First-principles data

Ni₂Ti₃Zr₂ (C2/m, monoclinic), Au substituting for Ni, 1 in 8 / vdW-DF3-opt2 / DOS near EF (about ±0.4 eV): 1.209 states/eV per atom
Cr₃V₂ (I4/mmm, tetragonal), Zr substituting for vanadium, 1 in 10 / r²SCAN / DOS near EF (about ±0.4 eV): 0.843 states/eV per atom
Ti₁₂Zr₆O (R3̄m, rhombohedral) / HSE06 / DOS near EF (about ±0.4 eV): 0.689 states/eV per atom
Al₄TaHf (F4̄3m, cubic), Zr substituting for Hf, 1 in 4 / WC / DOS near EF (about ±0.4 eV): 0.461 states/eV per atom
WTiZr₃Si₃ (P6̄c2, hexagonal), Sc substituting for Ti, 1 in 4 / mBEEF / DOS near EF (about ±0.4 eV): 0.565 states/eV per atom
Cu₂Yb (P6₃/mmc, hexagonal), Mn substituting for Cu (site 1 of 2), 1 in 24 / r²SCAN (remark: doubtful: the average over energy may be far from the value at the Fermi level itself, and can even change the other way) / DOS near EF (about ±0.4 eV): 2.663 states/eV per atom / spin polarization P close to the Fermi level: -7.10 %
GaCoMn₂ (F4̄3m, cubic), Ti substituting for Co, 25% Ti / BEEF-vdW (remark: doubtful) / DOS near EF (about ±0.4 eV): 0.913 states/eV per atom / spin polarization P close to the Fermi level: -22.43 % / M_tot per cell: 26.48 μ_B / maximum local spin moment: 3.224 μ_B
NbZr₅C₆ (C2/m, monoclinic), N substituting for C (site 2 of 2), 1 in 18 / PBEsol / DOS near EF (about ±0.4 eV): 0.239 states/eV per atom
Lu3ScGe4 (Cm) / SOGGA / DOS near EF (about ±0.4 eV): 0.453 states/eV per atom / enthalpy of mixing ΔH_mix from the Cmcm end members ScGe and LuGe: 6.653 meV per atom
AlAgYLa (P4mm, tetragonal), Pb substituting for Al, 1 in 8 / HSE06 / DOS near EF (about ±0.4 eV): 0.533 states/eV per atom
PtTi₂SiGe (Pmc2₁, orthorhombic) / PBEsol / DOS near EF (about ±0.4 eV): 0.643 states/eV per atom / G_Hill: 92.61 GPa / isotropic Young's modulus in the Voigt–Reuss–Hill (VRH) scheme: 235.5 GPa / highest zone-center phonon frequency of the computed cell: 422.9 cm⁻¹ / enthalpy of mixing ΔH_mix from the P4/mbm end members Ti₂PtSi₂ and Ti₂PtGe₂: -0.331 meV per atom / Poisson's ratio from the Hill-averaged bulk and shear moduli: 0.272
CoFeZr₄ (I422, tetragonal), Hf substituting for Zr, 1 in 16 / r²SCAN / DOS near EF (about ±0.4 eV): 0.926 states/eV per atom
cadmium(II) selenide (Fm3̄m, cubic), Co substituting for Cd, 1 in 16 / PBEsol / DOS near EF (about ±0.4 eV): 0.167 states/eV per atom
Cu₄AgCa (I4̄m2, tetragonal) / r²SCAN / DOS near EF (about ±0.4 eV): 0.403 states/eV per atom / G_Hill: 31.98 GPa / isotropic Young's modulus in the Voigt–Reuss–Hill (VRH) scheme: 86.71 GPa / elastic stiffness constant C11: 142.9 GPa / elastic stiffness constant C12: 78.63 GPa / elastic stiffness constant C13: 79.75 GPa
CuAg₂Au₅ (C2/m, monoclinic) / MS-B86bl / DOS near EF (about ±0.4 eV): 0.295 states/eV per atom
AuCu3-type uranium trialuminide, Si substituting for Al, 1 in 24 / PBEsol (remark: not the ground state) / DOS near EF (about ±0.4 eV): 1.564 states/eV per atom / spin polarization P close to the Fermi level: 42.39 % / maximum local spin moment: 1.696 μ_B
L12 Ru₃Nb, Al substituting for Nb, 12.5% Al / MS-B86bl / DOS near EF (about ±0.4 eV): 1.107 states/eV per atom
BiAu₄Sr₄Sb (P4/m, tetragonal) / optB88-vdW / DOS near EF (about ±0.4 eV): 0.508 states/eV per atom
nine-layer rhombohedral barium ruthenium trioxide, Al substituting for Ru (site 1 of 2), 1 in 6 / rev-vdW-DF2 / DOS near EF (about ±0.4 eV): 0.569 states/eV per atom
NiGeP3 (Cc), neutral Ni vacancy, 30-atom cell / LDA / DOS near EF (about ±0.4 eV): 0.277 states/eV per atom
RuYP (P6̄2m, hexagonal) / vdW-DF3-opt1 / DOS near EF (about ±0.4 eV): 0.349 states/eV per atom
TiZr₄Hf₂Sc (P4/mmm, tetragonal) / r2SCAN+SOC / DOS near EF (about ±0.4 eV): 1.400 states/eV per atom
phi-In₂Ag / PBEsol (remark: doubtful) / DOS near EF (about ±0.4 eV): 0.354 states/eV per atom
Zn₃MgBa₄Ge₄ (Imm2, orthorhombic) / HSE06 / DOS near EF (about ±0.4 eV): 0.173 states/eV per atom